DFT results

compound, symmetry, system, method, result
K2Li2ZrSe4, "C2/m, no. 12", -, DFT-r2SCAN, lowest optical phonon at the zone centre (negative if imaginary) 61.72 cm⁻¹
NbAl5, "Amm2, no. 38", -, DFT-HSE06, lowest optical phonon at the zone centre (negative if imaginary) 103.7 cm⁻¹
Cu2ZnSnS3Se, "P1, no. 1", under uniaxial strain of +2% in the [010] direction, PET-OMAD-S+D3(BJ) (machine-learned potential), lowest optical phonon at the zone centre (negative if imaginary) 61.82 cm⁻¹
NaO2Cl, "C2/c, no. 15", under uniaxial strain of +0.5% in the [001] direction, r²SCAN+D3(BJ), lowest optical phonon at the zone centre (negative if imaginary) 81.92 cm⁻¹; mean electronic relative permittivity 2.598; long-wavelength refractive index (mean over directions) 1.612
NbZn, P4/mmm, -, DFT-PBEsol, lowest optical phonon at the zone centre (negative if imaginary) 179.7 cm⁻¹; resistivity from phonons at 300 K (in the basal plane) 8.633 μΩ cm; resistivity from phonons at 300 K (along c) 37.90 μΩ cm; electron-phonon coupling constant λ 0.415; electrons' mean free path at 300 K 8.888 nm
AgBiOTe, P4/nmm, +2.25% shear strain between [001] and [110], SevenNet-l3i5 (machine-learned potential), lowest optical phonon at the zone centre (negative if imaginary) 20.85 cm⁻¹
MgTiPd2, "Fm-3m, no. 225", -, DFT-PBEsol, lowest optical phonon at the zone centre (negative if imaginary) 101.8 cm⁻¹
Ti4ZrN4, I4/m, -3% biaxial strain in the (001) plane, GFN1-xTB (tight binding), lowest optical phonon at the zone centre (negative if imaginary) 210.6 cm⁻¹
CN, "Pnnm, no. 58", "+1% uniaxial deformation along [010], cell otherwise fixed", DFT-HSE06, lowest optical phonon at the zone centre (negative if imaginary) 299.4 cm⁻¹
CaAuAs, P63mc, -, DFT-PBEsol, lowest optical phonon at the zone centre (negative if imaginary) 52.46 cm⁻¹
KCdI2Br, "P4/mmm, no. 123", -, PET-MAD-S 1.6 (machine-learned potential), lowest optical phonon at the zone centre (negative if imaginary) -32.89 cm⁻¹
Pb3Sn3S2Se4, P-3m1, -, SG4, lowest optical phonon at the zone centre (negative if imaginary) 33.86 cm⁻¹